Calculated properties

Formula & Symmetry & Case & Method & Result & observed \\
\hline
Nb2CrRuN2 & P4mm & - & OFR2 & DOS within ~0.4 eV of EF 0.736 states/eV per atom & - \\
Nb6Fe7 & R-3m & - & SCAN+rVV10 & DOS within ~0.4 eV of EF 0.912 states/eV per atom; spin polarization near the Fermi level -7.67 %; maximum local spin moment 2.008 Bohr magnetons & - \\
AuCuIn4 & P4/mmm & neutral Au-on-Cu antisite, 24-atom cell & PBEsol & DOS within ~0.4 eV of EF 0.307 states/eV per atom & - \\
Cu2Sb-type MnAlGe & P4/nmm & - & AM05 & DOS within ~0.4 eV of EF 0.615 states/eV per atom; spin polarization near the Fermi level -39.03 %; maximum local spin moment 1.792 Bohr magnetons & ordered moment = 1.7 μB (Cu2Sb type, for Mn, M(I) site) \\
IrAl3 & P6_3/mmc & lead incorporated on the aluminum sublattice (Pb_Al) (3-fold site), 1.85% Pb & PBEsol & DOS within ~0.4 eV of EF 0.217 states/eV per atom & - \\
CuNiIrS4 & Imma & neutral native copper interstitial (Cu_i), 28-atom cell & PBEsol & DOS within ~0.4 eV of EF 0.477 states/eV per atom & - \\
B11 TiAu & P4/nmm & rhodium incorporated on the gold sublattice (Rh_Au), 1 in 16 & r2SCAN+SOC & DOS within ~0.4 eV of EF 0.598 states/eV per atom & - \\
UIr3B2 & P6/mmm & iron incorporated on the iridium sublattice (Fe_Ir), 1 in 18 & v2-sregTM & DOS within ~0.4 eV of EF 0.753 states/eV per atom; spin polarization near the Fermi level 49.23 %; net spin magnetisation per cell 12.78 Bohr magnetons; maximum local spin moment 2.097 Bohr magnetons & - \\
Sc3Si5 & P31m & germanium incorporated on the silicon sublattice (Ge_Si) (6-fold site), 1 in 15 & LDA & DOS within ~0.4 eV of EF 0.382 states/eV per atom & - \\
NbNi2Al & P4/mmm & gold incorporated on the nickel sublattice (Au_Ni), 25% Au & SG4 & DOS within ~0.4 eV of EF 0.727 states/eV per atom & - \\
La2Pd3Zn4Al & P-4m2 & neutral lanthanum antisite on the palladium site (La_Pd) (8-fold site), 30-atom cell & r2SCAN & DOS within ~0.4 eV of EF 0.545 states/eV per atom & - \\
MgZr3N & Pmmm & neutral magnesium antisite on the zirconium site (Mg_Zr) (site 2 of 2), 30-atom cell & PBEsol & DOS within ~0.4 eV of EF 0.650 states/eV per atom & - \\
HfZrTiNi & I4/mmm & - & optB88-vdW & DOS within ~0.4 eV of EF 1.076 states/eV per atom & - \\
Pd12Ag3Ga & P4/mmm & - & PBEsol & DOS within ~0.4 eV of EF 0.934 states/eV per atom & - \\
Ta4AlC3 & P6_3/mmc & gold incorporated on the aluminum sublattice (Au_Al), 25% Au & PBEsol & DOS within ~0.4 eV of EF 0.314 states/eV per atom & - \\
Ba4BiSe2 & I4_1/amd & iodine incorporated on the selenium sublattice (I_Se), 1 in 8 & HSE06 & DOS within ~0.4 eV of EF 0.579 states/eV per atom & - \\